First-principles data

- CdI2-type platinum(IV) selenide: SevenNet-0 (machine-learned potential) (remark: doubtful: it includes the strain energy of another functional's geometry) formation enthalpy -0.36 eV/atom
- B4Ge (space group Cm): MACE-MPA-0 (machine-learned potential) formation enthalpy 0.20 eV/atom
- PbPt4Sn3Ti4 (space group P-43m): DFT-PBEsol formation enthalpy -0.77 eV/atom
- AlBInP4Sc (space group Cm): DFT-PBE (remark: doubtful: it includes the strain energy of another functional's geometry) formation enthalpy -0.31 eV/atom
- Li2CdCl4 (space group Fd-3m): PBE+D3 formation enthalpy -1.66 eV/atom
- ordered W0.5Mo0.5S2 (space group Pmmn): DFT-r2SCAN (remark: doubtful: it includes the strain energy of another functional's geometry) formation enthalpy -0.94 eV/atom
- alpha-cristobalite SiO2 (space group P41212): DFT-PBEsol formation enthalpy -2.77 eV/atom [experiment: formation enthalpy -909 kJ/mol (α-cristobalite, 298 K)]
- β-gallia (space group C2/m): DFT (LDA) (remark: doubtful: it includes the strain energy of another functional's geometry) formation enthalpy -2.14 eV/atom [experiment: formation enthalpy -256 kcal/mol]
- Al4As2GaP3 (space group R3m): PET-OMAD-S (machine-learned potential) formation enthalpy -0.48 eV/atom
- chalcopyrite zinc tin diphosphide: DFT-PBE formation enthalpy -0.17 eV/atom [experiment: formation enthalpy -86.6 kJ/mol, or -0.224 eV/atom]
- GaTaC2 (space group R3m): PET-MAD-S 1.6 (machine-learned potential) formation enthalpy 0.16 eV/atom
- CsRb3O4 (space group C2): RPBE formation enthalpy -1.03 eV/atom